Simulation summary

When Mo2 Ta3 W3 in No. 71 (+1.2% uniaxial strain along [001]) is calculated with DFT (PBEsol), the density of states N(E) averaged over approximately E_F ± 0.2 eV is 0.471 states/eV per atom, the E_strained − E_unstrained is 2.189 meV atom⁻¹ and the uniaxial stress (tension positive) is 3.579 GPa.
We ran DFT (r2SCAN) on hexagonal CuS and found that its formation energy is -0.30 eV per atom. As measured, it has a formation enthalpy of -53.1 kJ/mol, or -0.275 eV/atom (covellite, 298.15 K).
We ran r²SCAN+D3(BJ) on As2 S1 Se2 in No. 12 (at 2 GPa) and found that its median photon energy of the optical transitions is 2.835 eV.
When Nb2RuCo3 in R-3m is calculated with DFT (r2SCAN), the reflectivity at 589 nm is 65.75 %, the index of refraction n for 589 nm light is 2.882, the index of refraction n for 193 nm light is 1.077 and the extinction coefficient k at 193 nm is 2.635.
When Hf2 Se4 Te2 Zr1 in No. 12 is calculated with rev-vdW-DF2, the density of states N(E) averaged over approximately E_F ± 0.2 eV is 0.174 states/eV per atom.
We ran EAM (force field) on MoAg4 in I4/m and found that its compression modulus is 104 GPa.
When C3H6CrN2O6 in No. 11 (-2.25% biaxial strain in the (001) plane, other dimensions held) is calculated with DFT (r2SCAN) (remark: doubtful), the m_h* (harmonic average over directions) is 4.622 m0.
We ran DFT (r2SCAN) on Ag1 Cu1 Ta1 in No. 129 (-1.5% uniaxial strain along [100], other dimensions held) and found that its density of states N(E) averaged over approximately E_F ± 0.2 eV is 0.383 states/eV per atom, its E_strained − E_unstrained is 3.265 meV atom⁻¹ and its uniaxial stress (tension positive) is -4.364 GPa.